LAK on r2SCAN geometries run on InGaZnO4 with an amorphous structure, Ga atom (with a share of the trapped electrons; neighbours O at 1.81, 1.86 and 1.92 Å; nearest metal In at 2.59 Å; 2.5 Å from the defect) at interstitial H (charge -1; as a hydroxyl; nearest metals Zn at 2.4 Å, Zn at 2.5 Å, Ga at 2.5 Å, Ga at 2.5 Å and In at 2.8 Å) (remark: such values missed their lab check; a learned potential made the glass; metals trap two of the electrons, and in HSE06 such forms are almost never as stable as charge +1; the sign means little, as η is near 1) finished: gallium-71 quadrupolar coupling C_Q = 22.9 MHz, quadrupole asymmetry parameter η = 0.84
r²SCAN run on amorphous In-Ga-Zn oxide (In:Ga:Zn = 4:2:3), Ga atom (bonded to 4 O; 2.64 Å from the defect) at interstitial H (charge -1; as a hydroxyl; nearest metals Ga at 2.3 Å, Zn at 2.5 Å, Zn at 2.5 Å, Zn at 2.5 Å and Ga at 2.6 Å) (remark: such values missed their lab check; a learned potential made the glass; it may ionize in a larger cell; metals trap two of the electrons, and in HSE06 such forms are almost never as stable as charge +1; the sign means little, as η is near 1) finished: gallium-71 quadrupolar coupling C_Q = 19.5 MHz, quadrupole asymmetry parameter η = 0.95
r2SCAN with semicore states run on amorphous multicomponent oxide with In, Ga and Zn cations in a mole ratio of 1:3:2, Ga atom (bonded to 4 O at 1.81 to 1.90 Å) (the lower in coupling of 2 such), quenched sample no. 7, free of defects (remark: such values missed their lab check; a learned potential made the glass) finished: gallium-71 quadrupolar coupling C_Q = 11.6 MHz
r²SCAN run on amorphous In-Ga mixed oxide with a molar In-to-Ga ratio of 1:2, Ga atom (bonded to 4 O; 3.41 Å from the defect) at interstitial H (charge -1; as a hydroxyl; nearest metals Ga at 2.3 Å, Ga at 2.5 Å, In at 2.7 Å, Ga at 2.9 Å and In at 3.1 Å) (remark: such values missed their lab check; a learned potential made the glass; metals trap two of the electrons, and in HSE06 such forms are almost never as stable as charge +1) finished: gallium-71 quadrupolar coupling C_Q = 13.6 MHz, quadrupole asymmetry parameter η = 0.38
LAK on r2SCAN geometries run on amorphous In-Ga mixed oxide with a molar In-to-Ga ratio of 1:1, Ga atom (bonded to 4 O; 3.37 Å from the defect) at an O vacancy holding two H (charge +2; as one H on metal and a hydroxyl; the missing O was bonded to 2 In and 1 Ga; nearest metals Ga at 1.9 Å, In at 2.3 Å, In at 2.3 Å, Ga at 3.6 Å and In at 3.7 Å) (remark: such values missed their lab check; a learned potential made the glass) finished: gallium-71 quadrupolar coupling C_Q = 26.5 MHz
r²SCAN run on amorphous In-Ga mixed oxide with a molar In-to-Ga ratio of 1:5, Ga atom (bonded to 4 O at 1.83 to 1.86 Å) (the highest in coupling of 3 such), quenched sample no. 2, free of defects (remark: such values missed their lab check; a learned potential made the glass) finished: gallium-71 quadrupolar coupling C_Q = 21.5 MHz, quadrupole asymmetry parameter η = 0.26
LAK on r2SCAN geometries run on amorphous multicomponent oxide with In, Ga and Zn cations in a mole ratio of 1:3:6, Ga atom (bonded to 4 O; 3.97 Å from the defect) at interstitial H (charge +1; as a hydroxyl; nearest metals Zn at 2.5 Å, Zn at 2.5 Å, Zn at 2.5 Å, In at 2.6 Å and Zn at 3.1 Å) (remark: such values missed their lab check; a learned potential made the glass; the sign means little, as η is near 1) finished: gallium-71 quadrupolar coupling C_Q = -16.4 MHz
HSE06 on r2SCAN geometries run on Ga2O3 with an amorphous structure, Ga atom (bonded to 5 O at 1.84 to 2.11 Å), quenched sample no. 3, free of defects (remark: such values missed their lab check; a learned potential made the glass) finished: gallium-71 quadrupolar coupling C_Q = -13.8 MHz
LAK on r2SCAN geometries run on amorphous multicomponent oxide with In, Ga and Zn cations in a mole ratio of 2:3:1, Ga atom (bonded to 4 O at 1.80 to 1.95 Å), quenched sample no. 1, free of defects (remark: such values missed their lab check; a learned potential made the glass) finished: gallium-71 quadrupolar coupling C_Q = 20.3 MHz
LAK on r2SCAN geometries run on amorphous multicomponent oxide with In, Ga and Zn cations in a mole ratio of 2:1:2, Ga atom (bonded to 4 O; 3.56 Å from the defect) (the lower in coupling of 2 such) at an O vacancy holding one H (charge +1; as H on metal; the missing O was bonded to 1 In and 2 Ga; nearest metals Ga at 2.1 Å, Ga at 2.4 Å, In at 2.7 Å, Zn at 3.2 Å and Zn at 3.2 Å) (remark: such values missed their lab check; a learned potential made the glass) finished: gallium-71 quadrupolar coupling C_Q = -18.7 MHz
r²SCAN run on amorphous In-Ga mixed oxide with a molar In-to-Ga ratio of 3:1, Ga atom (bonded to 4 O; 3.44 Å from the defect) at interstitial H (charge +1; as a hydroxyl; nearest metals In at 2.4 Å, Ga at 2.6 Å, In at 2.7 Å, In at 2.9 Å and Ga at 3.2 Å) (remark: such values missed their lab check; a learned potential made the glass) finished: gallium-71 quadrupolar coupling C_Q = 17.6 MHz, quadrupole asymmetry parameter η = 0.76
r²SCAN run on amorphous multicomponent oxide with In, Ga and Zn cations in a mole ratio of 2:2:1, Ga atom (bonded to 5 O at 1.89 to 2.00 Å), quenched sample no. 6, free of defects (remark: such values missed their lab check; a learned potential made the glass) finished: gallium-71 quadrupolar coupling C_Q = 20.1 MHz, quadrupole asymmetry parameter η = 0.71
LAK on r2SCAN geometries run on amorphous In-Ga-Zn oxide (In:Ga:Zn = 2:1:1), Ga atom (bonded to 5 O; to 4 O without the defect; 2.62 Å from the defect) at interstitial H (charge +1; as a hydroxyl; nearest metals In at 2.6 Å, Ga at 2.6 Å, In at 2.6 Å, Ga at 2.6 Å and In at 2.9 Å) (remark: such values missed their lab check; a learned potential made the glass; includes a lasting rearrangement of the glass) finished: gallium-71 quadrupolar coupling C_Q = 9.5 MHz
HSE06 on r2SCAN geometries run on amorphous Ga-Zn oxide (Ga:Zn = 2:1), Ga atom (bonded to 4 O; 3.06 Å from the defect) (the higher in coupling of 2 such) at interstitial H (charge +1; as a hydroxyl; nearest metals Zn at 2.3 Å, Ga at 2.4 Å, Zn at 2.6 Å, Zn at 2.8 Å and Ga at 3.1 Å) (remark: such values missed their lab check; a learned potential made the glass) finished: gallium-71 quadrupolar coupling C_Q = 14.1 MHz
HSE06 on r2SCAN geometries run on amorphous multicomponent oxide with In, Ga and Zn cations in a mole ratio of 3:1:1, Ga atom (bonded to 4 O; 3.45 Å from the defect) at interstitial H (charge -1; as H on metal; nearest metals Zn at 1.7 Å, In at 1.9 Å, Zn at 2.5 Å, Ga at 3.0 Å and In at 3.1 Å) (remark: such values missed their lab check; a learned potential made the glass; usually not the lowest form at this charge) finished: gallium-71 quadrupolar coupling C_Q = 16.7 MHz